Calculated properties

Crystal & Symmetry & System & Method & Remark & Result \\
\hline
4H-silicon carbide & P6_3mc, #186 & O_i-B_Si pair, lowest-energy configuration for each charge state & r²SCAN & not checked against measurements & relaxation volume (charge state -1, electron reservoir at the VBM) 3.3 Å3; relaxation volume ΔV_rel of the -1 charge state, Fermi energy at the conduction band edge 2.9 Å3; biaxial strain coefficient of the formation energy ((001) plane, tensile strain positive) in charge state -1, Fermi energy at the valence-band maximum -130 meV/%; minimum ∂E_form/∂ε over orientations, uniaxial tension along [100] with lateral relaxation, charge state -1, Fermi level at Ev -117 meV/%; upper limit over orientations of the formation energy vs. tensile strain slope, uniaxial stress along [100], charge -1, Fermi energy at the valence band edge 77 meV/% \\
hafnia & Pca2_1, #29 & Fe_i, lowest-energy structure on the migration pathway & GGA-PBEsol & not checked against measurements & relaxation volume of the defect with charge 0 9.4 Å3 \\